Calculated properties

According to HSE06 ΔSCF on r²SCAN+rVV10 geometries, an F atom (bonded to Ta; F-Ta 1.87 Å; one of 4 alike) of intact adsorbed TaF5 on H/Si(100)-(2×1) (1 ML, one H per dimer atom) (at a coverage of 0.85/nm²) (remark: its lab check passed, but had no case like this; less sure, as electrons probably drifted into a level that the hole pulls down) has a core-level F 1s binding energy (from the vacuum level of the adsorbate-free surface, calibrated to one measured line) of 690.60 eV.

According to HSE, amorphous InGaZnO4 (quenching rate = 270 K/ps) with one O atom replaced by F (threefold O site in the pristine host with Ga at 1.82 Å and In at 2.13 and 2.18 Å, E_F = E_C, ½F2 and ½O2 as references) (remark: a learned potential made the glass; not checked against measurements; one site in one model) has a formation energy (charge +1) of -1.20 eV and a formation energy (charge -1) of -0.14 eV.

At the r²SCAN ΔSCF on r²SCAN+rVV10 geometries level, an N atom (bonded to 2 C and Al, and to Si of the surface) of intact adsorbed Al(NMe2)3 on amorphous SiO2 with 4.1 OH per nm² (coverage 0.69 per nm²) (remark: not checked against measurements; one small patch, and a learned potential made the glass; the surface is metastable, as it has a lower form; at best metastable, as a reacted form is lower) shows a core-level N 1s binding-energy shift (relative to N bonded to 2 C and Al in gaseous Al(NMe2)3) of 0.86 eV, an initial-state part of the N 1s shift (relative to N bonded to 2 C and Al in gaseous Al(NMe2)3) of 1.58 eV and a final-state (screening) part of the N 1s shift (relative to N bonded to 2 C and Al in gaseous Al(NMe2)3) of -0.72 eV.

At the r²SCAN level, Zr substituting for Ru at the I1 intrinsic stacking fault on (0001) in ruthenium metal (space group P63/mmc) (remark: not checked against measurements) shows a segregation energy (on the site nearest the fault plane, negative if bound) of -0.398 eV.

According to r²SCAN, a defect pair of the H interstitial and F substituting for O in monoclinic hafnium dioxide (space group P21/c) (O site surrounded by 3 Hf atoms averaging 2.08 Å away, m_tot(q = +1) = 1 μB, m_tot(q = 0) = 0 μB, q = +1 not in its ground-state configuration) (remark: one charge is never the lowest (negative U); such values missed their lab check) has a relaxation energy (charge +1, from the geometry of charge 0) of 1.49 eV and a relaxation energy (charge 0, from the geometry of charge +1) of 2.16 eV.